Simulation summary

Q: What does r2SCAN give for a Si dangling bond (backed by three N) with added O near the interface of SiO2 on Si3N4 (2.0 Å into the amorphous Si3N4 from interface 1) (remark: one site in one model; the glass itself may hold the carrier; a lower structure may be missing; the defect moves or rebonds away from this site; the same calculation in HSE06 missed its lab check)?
A: The thermodynamic transition level ε(0/-1) relative to the valence band maximum of amorphous Si3N4 is 0.49 eV.